DFT results

compound & symmetry & system & method & remark & result \\
\hline
GaAs & F-43m & interstitial Li at the As core of the perfect 60° dislocation, Burgers vector 1/2⟨110⟩, line along ⟨110⟩, glide plane (111), core structure: glide set, with a 5/7 ring and a single period, one defect per 16.0 Å of line & DFT (r2SCAN) & this method missed its lab check in Si; includes the potential of a charged line, which depends on the cell & binding energy to the dislocation in charge state +1 (positive = attractive) 0.65 eV \\
SiC & F-43m & F on C's site at the C core of the 90° Shockley partial, Burgers vector 1/6⟨112⟩, line along ⟨110⟩, glide plane (111), core structure: glide set, with the double-period reconstruction, one defect per 12.3 Å of line & HSE06 on r2SCAN geometries & the same calculation in r2SCAN missed its lab check in Si & binding energy to the dislocation (positive = attractive) for a mid-gap Fermi level, charge state +1 at the core and +2 in the bulk 3.37 eV; binding energy to the dislocation in charge state +1 (positive = attractive) 3.49 eV \\
ZnSe & #216 & Na_Zn at the perfect screw dislocation, Burgers vector 1/2⟨110⟩, line along ⟨110⟩, lowest core structure found, one defect per 16.0 Å of line & HSE06 on r2SCAN geometries & the same calculation in r2SCAN missed its lab check in Si; the core shifts or is rebuilt, so it depends on the defects' spacing & defect–dislocation binding energy at E_F = E_V + 0.13 eV, positive for attraction 2.15 eV; defect–dislocation binding energy at E_F = E_V + 2.31 eV, positive for attraction 0.97 eV \\
AlSb & #216 & Zn_Al at the Sb core of the 30° Shockley partial dislocation, Burgers vector 1/6⟨112⟩, line along ⟨110⟩, glide plane (111), core structure: glide set, with its core atoms paired along the line, one defect per 17.5 Å of line & DFT (r2SCAN) & this method missed its lab check in Si; includes the potential of a charged line, which depends on the cell & binding energy to the dislocation in charge state -1 (positive = attractive) 0.30 eV \\
Si & #227 & chromium impurity on a silicon site at a pure-edge Lomer dislocation, Burgers vector 1/2⟨110⟩, line along ⟨110⟩, glide plane (001), core structure: 5/7 ring, one defect per 15.4 Å of line & HSE06 on r2SCAN geometries & the same calculation in r2SCAN missed its lab check; may be much too strong, as the cell's other dislocations add to the shear; the crystal between the cell's cores is strongly sheared & binding energy to the dislocation (positive = attractive) for a mid-gap Fermi level, charge state -1 at the core and 0 in the bulk 1.24 eV; binding energy to the dislocation in charge state 0 (positive = attractive) 0.75 eV; binding energy to the dislocation in charge state -1 (positive = attractive) 1.54 eV \\
InP & #216 & As_P at the In core of the 30° Shockley partial dislocation, Burgers vector 1/6⟨112⟩, line along ⟨110⟩, glide plane (111), core structure: glide set, with its core atoms paired along the line, one defect per 16.7 Å of line & DFT (r2SCAN) & this method missed its lab check in Si & binding energy to the dislocation in charge state 0 (positive = attractive) 0.10 eV \\
GaP & #216 & H interstitial at the Ga-core 30° Shockley partial dislocation, Burgers vector 1/6⟨112⟩, line along ⟨110⟩, glide plane (111), core structure: glide set, with its core atoms paired along the line, one defect per 15.4 Å of line & HSE06 on r2SCAN geometries & the same calculation in r2SCAN missed its lab check in Si; includes the potential of a charged line, which depends on the cell & defect–dislocation binding energy at E_F = E_V + 0.71 eV, positive for attraction 1.65 eV; defect–dislocation binding energy at E_F = E_V + 1.96 eV, positive for attraction 0.33 eV \\
GaSb & #216 & Mg substituting for Ga at the Ga core of a 90° Shockley partial, Burgers vector 1/6⟨112⟩, line along ⟨110⟩, glide plane (111), core structure: glide set, with the double-period reconstruction, one defect per 17.3 Å of line & DFT (r2SCAN) & this method missed its lab check in Si; includes the potential of a charged line, which depends on the cell & binding energy to the dislocation in charge state -1 (positive = attractive) 0.21 eV \\
C & Fd-3m & interstitial Na at the 30° Shockley partial, Burgers vector 1/6⟨112⟩, line along ⟨110⟩, glide plane (111), core structure: glide set, with its core atoms paired along the line, one defect per 10.1 Å of line & dielectric-dependent r2SCAN hybrid on r2SCAN geometries & the same calculation in r2SCAN missed its lab check in Si & binding energy to the dislocation in charge state +1 (positive = attractive) 9.24 eV \\